Computed values

Within ωB97M-V//ωB97X-D3(BJ), the gas-phase dissociation [(AlMe2(OiPr))2]⁺ → AlMe2(OiPr)⁺ + AlMe2(OiPr) (remark: not checked against measurements) is found to have a D(0 K) of 3.44 eV.

the gas-phase dissociation MnMe2⁻ → MnMe⁻ + CH3 was studied in ωB97M-V//ωB97X-D3(BJ) (remark: not checked against measurements), where its D(0 K) equals 2.46 eV.

the gas-phase dissociation MoCpMe2⁻ → MoMe2 + Cp⁻ was studied in ωB97M-V//ωB97X-D3(BJ) (remark: not checked against measurements; a ground state's spin is unsure), where its D(0 K) equals 2.43 eV.

Within ωB97M-V//ωB97X-D3(BJ), the gas-phase reaction IrH(CO)3⁻ → Ir(CO)3⁻ + H (remark: not checked against measurements) is found to have a D(0 K) of 2.29 eV.

the gas-phase dissociation GeMeEt⁺ → GeEt + CH3⁺ was studied in ωB97M-V//ωB97X-D3(BJ) (remark: not checked against measurements), where its D(0 K) equals 4.78 eV.

Within ωB97M-V//ωB97X-D3(BJ), the gas-phase dissociation AlHEt2⁻ → AlHEt⁻ + C2H5 (remark: not checked against measurements; the ion is at best metastable) is found to have a D(0 K) of 2.28 eV.

Within ωB97M-V//ωB97X-D3(BJ), loss of O⁻ from gaseous MnO2Cl⁻ to give MnOCl (remark: not checked against measurements; unsure, as CCSD(T) disagrees; the double hybrid and the other functionals disagree; a ground state's spin is unsure; spin-contaminated) is found to have a D(0 K) of 5.26 eV.

the unimolecular decomposition of isolated TeO⁺ to Te and O⁺ was studied in ωB97M-V//ωB97X-D3(BJ) (remark: not checked against measurements), where its D(0 K) equals 8.02 eV.

Within ωB97M-V//ωB97X-D3(BJ), the gas-phase dissociation GaCl(NMe2)2⁺ → GaCl(NMe2)⁺ + NMe2 (remark: not checked against measurements) is found to have a D(0 K) of 2.50 eV.

Within ωB97M-V//ωB97X-D3(BJ), the gas-phase dissociation Zr(CF3)Cl3⁺ (rearranged) → ZrCl3⁺ + CF3 (remark: not checked against measurements) is found to have a D(0 K) of 1.05 eV.

the gas-phase dissociation SnCl4(NMe3)⁺ (in loosely held pieces) → SnCl3(NMe3) + Cl⁺ was studied in ωB97M-V//ωB97X-D3(BJ) (remark: not checked against measurements), where its D(0 K) equals 8.15 eV.

Within ωB97M-V//ωB97X-D3(BJ), Cl loss from ReCl4⁺ to give ReCl3⁺ in the gas phase (remark: not checked against measurements) is found to have a D(0 K) of 3.15 eV.

the PF2 + O⁺ dissociation channel of isolated POF2⁺ was studied in ωB97M-V//ωB97X-D3(BJ) (remark: not checked against measurements), where its D(0 K) equals 8.83 eV.

the gas-phase dissociation Pd(allyl)⁺ → Pd⁺ + allyl was studied in ωB97M-V//ωB97X-D3(BJ) (remark: not checked against measurements), where its D(0 K) equals 3.41 eV.

the unimolecular decomposition of isolated MgBr⁺ to Mg and Br⁺ was studied in ωB97M-V//ωB97X-D3(BJ) (remark: not checked against measurements), where its D(0 K) equals 6.57 eV.

H loss from AlHBr2⁺ to give AlBr2⁺ in the gas phase was studied in ωB97M-V//ωB97X-D3(BJ) (remark: not checked against measurements), where its D(0 K) equals 0.72 eV.